Calculated properties

Sn$_2$GeSiO$_8$ [I$\bar{4}$]; SevenNet-0 (machine-learned potential); Voigt–Reuss–Hill shear modulus 43.14 GPa; E$_{VRH}$ 119.8 GPa; elastic stiffness c11 331.3 GPa; elastic stiffness c12 196.3 GPa; elastic stiffness c13 125.0 GPa; elastic stiffness c33 183.7 GPa
Mg$_3$Cd$_2$ZnSe$_6$ [P$\bar{4}$m2]; PET-MAD-S 1.6 (machine-learned potential); Voigt–Reuss–Hill shear modulus 19.06 GPa; E$_{VRH}$ 50.69 GPa; elastic stiffness c11 80.62 GPa; elastic stiffness c12 25.96 GPa; elastic stiffness c13 42.04 GPa; elastic stiffness c33 65.61 GPa
Hf$_3$Ti$_2$In$_3$ [Immm]; MACE-MPA-0 (machine-learned potential); Voigt–Reuss–Hill shear modulus 46.22 GPa; E$_{VRH}$ 121.3 GPa; Poisson's ratio (Hill) 0.312; longitudinal sound speed in the polycrystalline material 4.159 km s⁻¹; transverse acoustic velocity v$_T$ in polycrystalline form 2.172 km s⁻¹; Debye characteristic temperature from elastic data 263.6 K
Co4P6N12S [I-43m]; PET-OMat-S (machine-learned potential) (remark: not the ground state); Voigt–Reuss–Hill shear modulus 69.73 GPa; E$_{VRH}$ 177.6 GPa; elastic stiffness c11 199.5 GPa; elastic stiffness c12 96.38 GPa; elastic stiffness c44 85.35 GPa; Poisson's ratio (Hill) 0.274
Fe$_2$Co$_2$Pt$_5$Au$_3$ [Cm]; EAM (force field); Voigt–Reuss–Hill shear modulus 62.13 GPa; E$_{VRH}$ 171.2 GPa; Poisson's ratio (Hill) 0.378; longitudinal sound speed in the polycrystalline material 4.224 km s⁻¹; transverse acoustic velocity v$_T$ in polycrystalline form 1.873 km s⁻¹; Debye characteristic temperature from elastic data 260.9 K
Ba$_2$CdSeO$_6$ [Fm$\bar{3}$m]; MACE-MPA-0 (machine-learned potential); Voigt–Reuss–Hill shear modulus 49.62 GPa; E$_{VRH}$ 126.4 GPa; elastic stiffness c11 152.7 GPa; elastic stiffness c12 63.37 GPa; elastic stiffness c44 53.21 GPa; Poisson's ratio (Hill) 0.274
Cd$_2$Mg$_4$S$_5$Se [P3m1]; PET-OMat-S (machine-learned potential); Voigt–Reuss–Hill shear modulus 17.67 GPa; E$_{VRH}$ 47.60 GPa; elastic stiffness c11 75.96 GPa; elastic stiffness c12 43.15 GPa; elastic stiffness c13 35.26 GPa; elastic stiffness c33 86.41 GPa
YbPd$_5$Al$_2$ [I4/mmm]; DFT (PBEsol); Voigt–Reuss–Hill shear modulus 59.48 GPa; E$_{VRH}$ 156.9 GPa; elastic stiffness c11 212.0 GPa; elastic stiffness c12 104.6 GPa; elastic stiffness c13 119.1 GPa; elastic stiffness c33 193.9 GPa
TiNi$_5$ [C2/m]; PET-OMat-S (machine-learned potential); Voigt–Reuss–Hill shear modulus 75.89 GPa; E$_{VRH}$ 201.1 GPa; Poisson's ratio (Hill) 0.325; longitudinal sound speed in the polycrystalline material 5.941 km s⁻¹; transverse acoustic velocity v$_T$ in polycrystalline form 3.027 km s⁻¹; Debye characteristic temperature from elastic data 448.6 K
La$_2$Ni$_2$O$_7$ [Fd$\bar{3}$m]; BEEF-vdW; Voigt–Reuss–Hill shear modulus 66.11 GPa; E$_{VRH}$ 172.6 GPa; elastic stiffness c11 217.3 GPa; elastic stiffness c12 113.3 GPa; elastic stiffness c44 77.62 GPa
ScInTe$_2$ [P$\bar{3}$m1]; PET-MAD-S 1.6 (machine-learned potential); Voigt–Reuss–Hill shear modulus 20.20 GPa; E$_{VRH}$ 49.34 GPa; elastic stiffness c11 54.09 GPa; elastic stiffness c12 12.56 GPa; elastic stiffness c13 19.48 GPa; elastic stiffness c33 54.59 GPa
Co$_2$RhNi$_2$Al$_5$ [P4mm]; SevenNet-l3i5 (machine-learned potential); Voigt–Reuss–Hill shear modulus 56.92 GPa; E$_{VRH}$ 154.0 GPa; elastic stiffness c11 227.7 GPa; elastic stiffness c12 158.4 GPa; elastic stiffness c13 151.0 GPa; elastic stiffness c33 202.1 GPa
ordered Hf$_{0.75}$Zr$_{0.25}$O$_2$ [Cm]; SevenNet-0+D3(BJ) (machine-learned potential); Voigt–Reuss–Hill shear modulus 83.74 GPa; E$_{VRH}$ 219.5 GPa; highest zone-center phonon frequency of the computed cell 666.3 cm-1; relative energy vs. Pm ordering 0.158 meV per atom; Poisson's ratio (Hill) 0.311; longitudinal sound speed in the polycrystalline material 5.399 km s⁻¹
Na$_2$HgSnCl$_6$ [R3]; r2SCAN meta-GGA; Voigt–Reuss–Hill shear modulus 7.94 GPa; E$_{VRH}$ 21.81 GPa; elastic stiffness c11 39.00 GPa; elastic stiffness c12 23.82 GPa; elastic stiffness c13 23.79 GPa
Ti$_2$Fe$_2$Ir$_2$AlGa [P$\bar{4}$m2]; MACE-MPA-0 (machine-learned potential); Voigt–Reuss–Hill shear modulus 93.71 GPa; E$_{VRH}$ 243.2 GPa; elastic stiffness c11 339.6 GPa; elastic stiffness c12 108.0 GPa; elastic stiffness c13 154.7 GPa; elastic stiffness c33 287.3 GPa
Ba4As2S [Fd-3m], on the lattice of Ba4P2S; r2SCAN meta-GGA; Voigt–Reuss–Hill shear modulus 4.38 GPa; E$_{VRH}$ 12.59 GPa; elastic stiffness c11 34.91 GPa; elastic stiffness c12 32.03 GPa; elastic stiffness c44 8.82 GPa
MgLi2SiTe4 [I-42m]; PET-MAD-S 1.6 (machine-learned potential); Voigt–Reuss–Hill shear modulus 12.84 GPa; E$_{VRH}$ 33.48 GPa; elastic stiffness c11 41.75 GPa; elastic stiffness c12 26.97 GPa; elastic stiffness c13 20.60 GPa; elastic stiffness c33 37.13 GPa
Pb$_4$Sn$_4$SeTe$_7$ [R3m]; MACE-MPA-0 (machine-learned potential); Voigt–Reuss–Hill shear modulus 20.21 GPa; E$_{VRH}$ 51.52 GPa; elastic stiffness c11 63.93 GPa; elastic stiffness c12 20.39 GPa; elastic stiffness c13 29.98 GPa; elastic stiffness c33 54.02 GPa
LaMo2SiGeC [P4mm]; PET-OMat-S (machine-learned potential); Voigt–Reuss–Hill shear modulus 88.07 GPa; E$_{VRH}$ 221.4 GPa; elastic stiffness c11 328.9 GPa; elastic stiffness c12 77.42 GPa; elastic stiffness c13 80.45 GPa; elastic stiffness c33 244.4 GPa
TiWO$_5$ [Pmc2$_1$]; DFT (PBEsol); Voigt–Reuss–Hill shear modulus 15.56 GPa; E$_{VRH}$ 40.02 GPa; Poisson's ratio (Hill) 0.286; longitudinal sound speed in the polycrystalline material 3.340 km s⁻¹; transverse acoustic velocity v$_T$ in polycrystalline form 1.828 km s⁻¹
BaSrHgP2 [Cmc21]; SevenNet-l3i5 (machine-learned potential); Voigt–Reuss–Hill shear modulus 19.31 GPa; E$_{VRH}$ 49.66 GPa; Poisson's ratio (Hill) 0.286; longitudinal sound speed in the polycrystalline material 3.400 km s⁻¹; transverse acoustic velocity v$_T$ in polycrystalline form 1.862 km s⁻¹; Debye characteristic temperature from elastic data 201.0 K
SnZnSe$_2$ [P4/mmm]; PET-OMAD-S (machine-learned potential); Voigt–Reuss–Hill shear modulus 25.67 GPa; E$_{VRH}$ 67.68 GPa; elastic stiffness c11 93.63 GPa; elastic stiffness c12 58.32 GPa; elastic stiffness c13 33.36 GPa; elastic stiffness c33 121.5 GPa
Ba$_4$Bi$_2$Se [I4/mmm]; MACE-MPA-0+D3(BJ) (machine-learned potential); Voigt–Reuss–Hill shear modulus 9.48 GPa; E$_{VRH}$ 25.32 GPa; Poisson's ratio (Hill) 0.335
Mn$_4$C [Pm$\bar{3}$m]; SevenNet-l3i5 (machine-learned potential); Voigt–Reuss–Hill shear modulus 69.76 GPa; E$_{VRH}$ 165.5 GPa; elastic stiffness c11 313.0 GPa; elastic stiffness c12 -24.68 GPa; elastic stiffness c44 34.86 GPa; Poisson's ratio (Hill) 0.186